First-principles data

* LuGaAl2O6 (R3), silicon substituting for gallium, substitution level 1/4: SevenNet-l3i5 (machine-learned potential) substitution energy 0.08 eV
* PtZn2 (Fm-3m), copper substituting for platinum, substitution level 1/8: GGA-PBE (remark: doubtful) substitution energy 1.46 eV
* Zr2AlC MAX phase (P63/mmc), B substituting for C, 1 in 8: GGA-PBEsol substitution energy 1.36 eV
* boron nitride (BN), tin substituting for boron in a sheet, +1.6% in-plane biaxial strain, 1 in 16 substituted: MACE-MPA-0 (machine-learned potential) substitution energy 3.80 eV
* ordered AlP0.5As0.5 (P-4m2), sulfur substituting for arsenic, substitution level 1/8: PET-MAD-S 1.6 (machine-learned potential) substitution energy -0.79 eV
* Si5GeN8 (Cc), C substituting for N (site 8 of 8), 1 in 16: MACE-MPA-0 (machine-learned potential) substitution energy 2.71 eV
* SnMoS4 (P-6m2), niobium substituting for molybdenum, substitution level 1/4: PBE+D3(BJ) substitution energy -1.17 eV
* ordered GaAs0.75P0.25 (P-43m), sulfur substituting for phosphorus, substitution level 1/4: BLYP (remark: doubtful: it includes the strain energy of another functional's geometry) substitution energy 0.35 eV
* perovskite potassium magnesium fluoride (Pm-3m), zinc substituting for magnesium, substitution level 1/7: r²SCAN (remark: doubtful: it includes the strain energy of another functional's geometry) substitution energy 3.83 eV
* WGeSi (I4mm), Ga substituting for Ge, 1 in 9: MACE-MPA-0 (machine-learned potential) substitution energy 0.07 eV
* Zr3CN (R3c), oxygen substituting for nitrogen, substitution level 1/6: GGA-PBEsol substitution energy -1.93 eV
* ordered Hf0.25Zr0.75O2 (Pmm2), yttrium substituting for zirconium (site 2 of 2), substitution level 1/6: GGA-PBEsol substitution energy 2.21 eV
* ordered In0.5Ga0.5Se (R3m), tellurium substituting for selenium (next to 3 In), substitution level 1/14: RPBE+D3 (remark: doubtful: it includes the strain energy of another functional's geometry) substitution energy 0.58 eV
* rutile ruthenium(IV) oxide, aluminum substituting for ruthenium, substitution level 1/8: r²SCAN (remark: doubtful: it includes the strain energy of another functional's geometry) substitution energy -4.56 eV
* bcc indium, cadmium at a substitutional site, substitution level 1/32: GGA-PBE (remark: doubtful: it includes the strain energy of another functional's geometry) substitution energy -0.03 eV
* HfNbCN (P-6m2), B substituting for C, 1 in 8: GGA-PBEsol substitution energy 0.87 eV